| Formula | Space group | Case | Functional | Result | observed |
|---|---|---|---|---|---|
| tetragonal KLi2CrF6 (potassium lithium chromium fluoride) | P4mm, No. 99 | - | r2SCAN+U | ρ_calc 2.87 g/cm³; signed distance to the hull of all other phases (positive above) 105 meV per atom | - |
| K2ZnNi3Se4 | C2 | - | r2SCAN+rVV10 | ρ_calc 5.05 g/cm³; signed distance to the hull of all other phases (positive above) 70 meV per atom; cohesive energy of the solid 3.60 eV per atom | - |
| tetragonal Co-Ni-Pt compound CoNi2Pt | P4/mmm, No. 123 | - | r2SCAN | ρ_calc 12.84 g/cm³; cohesive energy of the solid 5.02 eV per atom; Fermi-level density of states 0.904 per eV per atom | - |
| cubic Ba2InReO6 (barium indium rhenium oxide) | Fm-3m, No. 225 | - | r2SCAN | ρ_calc 7.96 g/cm³; cohesive energy of the solid 5.49 eV per atom | - |
| rhombohedral Mg3O(BO3)Br | R3m, No. 160 | - | PBE | ρ_calc 2.30 g/cm³; signed distance to the hull of all other phases (positive above) 191 meV per atom; cohesive energy of the solid 5.01 eV per atom | - |
| rhombohedral Sr2Pb3F10 (strontium lead fluoride) | R-3m, No. 166 | - | r2SCAN+rVV10 | ρ_calc 6.57 g/cm³; signed distance to the hull of all other phases (positive above) 8 meV per atom; cohesive energy of the solid 4.73 eV per atom | - |
| trigonal Ba4Ta2O9 (barium tantalum oxide) | P321, No. 150 | spin polarisation off | r2SCAN | ρ_calc 6.98 g/cm³; cohesive energy of the solid 6.52 eV per atom | - |
| triclinic MoNCl3 | P-1, No. 2 | - | r2SCAN+rVV10 | ρ_calc 2.93 g/cm³; signed distance to the hull of all other phases (positive above) 123 meV per atom; cohesive energy of the solid 3.84 eV per atom | density 2.93 g/cm³ (X-ray density) |
| orthorhombic Mg5Ni2O8 (magnesium nickel oxide) | Immm, No. 71 | - | r2SCAN+U | ρ_calc 4.23 g/cm³; signed distance to the hull of all other phases (positive above) -5 meV per atom | - |
| tetragonal Ba2MgHgO4 (barium magnesium mercury oxide) | P4/mmm, No. 123 | - | r2SCAN+rVV10 | ρ_calc 6.49 g/cm³; signed distance to the hull of all other phases (positive above) 45 meV per atom; cohesive energy of the solid 4.62 eV per atom | - |
| tetragonal Tl3Co4F13 (thallium cobalt fluoride) | I4/mmm, No. 139 | - | r2SCAN | ρ_calc 6.82 g/cm³; signed distance to the hull of all other phases (positive above) 72 meV per atom; cohesive energy of the solid 3.92 eV per atom | - |
| monoclinic Pt2AuS2Cl2 | C2/m, No. 12 | - | r2SCAN+D4 | ρ_calc 7.56 g/cm³ | - |
| hexagonal YAuGe (yttrium gold germanide) | P63mc, No. 186 | - | r2SCAN | ρ_calc 9.01 g/cm³; signed distance to the hull of all other phases (positive above) 74 meV per atom; cohesive energy of the solid 4.65 eV per atom; Fermi-level density of states 0.082 per eV per atom | - |
| hexagonal Ba-Cu-Bi compound BaCuBi | P63/mmc, No. 194 | - | r2SCAN | ρ_calc 7.34 g/cm³; signed distance to the hull of all other phases (positive above) 52 meV per atom; cohesive energy of the solid 3.41 eV per atom; Fermi-level density of states 0.03 per eV per atom | - |
| monoclinic AgHgNiCl6 (silver mercury nickel chloride) | Pc, No. 7 | - | r2SCAN+rVV10 | ρ_calc 4.79 g/cm³; signed distance to the hull of all other phases (positive above) 61 meV per atom; cohesive energy of the solid 2.64 eV per atom; Fermi-level density of states 0.12 per eV per atom | - |
| NaGdAu2Ge2 | P-3m1 | - | PBE | ρ_calc 9.16 g/cm³; signed distance to the hull of all other phases (positive above) 66 meV per atom; cohesive energy of the solid 3.57 eV per atom; Fermi-level density of states 0.40 per eV per atom | - |